crystal; space group; system; theory; remark; apparent Hall density at T = 295 K based on the magnitude of the average RH [×10²² cm⁻³]; Hall mobility per nm of mean free path at 295 K [cm²/Vs]
B1 zirconium(III) nitride; -; r2SCAN lattice parameters and atomic positions; HSE06 + Boltzmann transport with a constant mean free path; the same calculation in r2SCAN missed its lab check; 5.05; 1.84
Ge₂Rh₂Sr; I4/mmm; r2SCAN lattice parameters and atomic positions; HSE06 + Boltzmann transport with a constant mean free path; "the same calculation in r2SCAN missed its lab check; the mean Hall coefficient's sign depends on the scattering that is assumed"; 12.7; 0.223